Formula	Symmetry	Case	Method	Unpaired electrons (charge +1)	Unpaired electrons (charge 0)	Unpaired electrons (charge -1)
PdF4	Fdd2	point defect F_i	r2SCAN with HSE06 band edges	0.00	1	0.00